We ran rigid-ion Morse (force field) on SnSi2O6 (C2) (-2% strain applied along the [100] axis) and found that its V/N is 15 Å³/atom.
When Ta2CoCu (P4/mmm) is calculated with PET-OMat-S (machine-learned potential), the V/N is 15 Å³/atom.